| compound | symmetry | system | functional | remark | result |
|---|---|---|---|---|---|
| PbLu$_{15}$W$_{7}$TcO$_{48}$ | P1 | - | r2SCANh | - | magnetic moment 0.0 μB/atom |
| Zn$_{2}$Ga$_{2}$S$_{5}$ | P1 | (101) facet | DFT (r2SCAN) | may be polar | surface energy γ 0.6 J/m^2 |
| thallium gallium ditelluride | I4/mcm | (321) facet | r2SCAN+rVV10 | - | surface energy γ 0.4 J/m^2 |
| Ni$_{3}$ZnN | Pm$\bar{3}$m | - | DFT (r2SCAN) | - | volumetric mass density 8.18 g/cm³; decomposition energy ΔE$_{d}$ (compound minus competing phases) -9 meV/atom; DOS(E$_{F}$) 0.48 per eV per atom |